{"formula": "orthorhombic zinc tin nitride", "sg": "No. 33", "xc": "r²SCAN+rVV10", "density [g/cm³]": 6.59, "energy above competing phases [meV/atom]": -107, "cohesive energy [eV/atom]": 3.84}
{"formula": "Mg24Ni3O32SrZn4", "sg": "No. 139", "xc": "r²SCAN+U", "density [g/cm³]": 4.37, "energy above competing phases [meV/atom]": 53}
{"formula": "Ag3F6Pd", "sg": "No. 14", "xc": "r2SCAN meta-GGA", "density [g/cm³]": 6.26, "energy above competing phases [meV/atom]": 8, "cohesive energy [eV/atom]": 3.12}
{"formula": "Tb(SeO3)I", "sg": "Pnma", "xc": "r²SCAN+rVV10", "density [g/cm³]": 5.58, "energy above competing phases [meV/atom]": 54}